Crystal; Symmetry; Theory; Result
CrMn2Zn; Fm-3m; r2SCAN; "λ at the reflectance dip 620 nm; reflectance at the dip 29 %"
SrLa3Fe4O12; Pm; r2SCAN+U; "principal EFG component V_zz at the Sr site -3.55 ×10²¹ V/m²; EFG asymmetry parameter η at the Sr site 0.10; modulus of the strontium nuclear quadrupole coupling e²Qq/h 26.2 MHz; highest NQR transition frequency for Sr 4.36 MHz"
La6Au2PN; P21/c; r2SCAN+rVV10; calculated E_gap with SO coupling 0.00 eV
C2O5F2; P41212; r2SCAN+rVV10; E(VB) − E(VB−1) 0.00 eV
Y2Pd5Ga3; Cmc21; r2SCAN; "nearest-neighbour Pd–Ga distance 2.47 Å; nearest-neighbour Y–Pd distance 2.89 Å; nearest-neighbour Y–Ga distance 2.92 Å"
BaCoSiO4; P63; r2SCAN+U; "largest on-site spin moment (sphere-integrated) 2.50 μ_B; mean spin splitting ⟨ΔE_s⟩ of the filled bands (topmost 1 eV) 0.009 eV; avg. spin splitting (CBM to CBM + 1 eV) 0.006 eV; energy of the lowest competing magnetic order relative to the lowest altermagnetic order 0.2 meV per magnetic atom"
IrIn5; Pmma; r2SCAN; nearest-neighbour Ir–In distance 2.66 Å
WCr3Ir4; I4/mmm; r2SCAN; "nearest-neighbour Cr–Ir distance 2.68 Å; nearest-neighbour W–Ir distance 2.68 Å"
Sr2Cu2TeO6Br2; P21/c; r2SCAN; mean combined spin moment of each Cu atom and the polarization it induces 0.90 μ_B
CaCu(AsO4)(OH); P212121; r2SCAN; compression modulus 93 GPa
V3Se4; C2/m; r2SCAN; "shear modulus 52.0 GPa; Young's modulus 126 GPa; Poisson's ratio σ 0.21; mass density 5.73 g/cm^3; bulk modulus 71.3 GPa; universal elastic anisotropy index 0.23"
GdBCO (Ba2GdCu3O7); -; r2SCAN; "average partial charge on barium by Bader partitioning 1.56 e; average partial charge on gadolinium by Bader partitioning 2.16 e; average partial charge on copper by Bader partitioning 1.11 e; average partial charge on oxygen by Bader partitioning -1.23 e"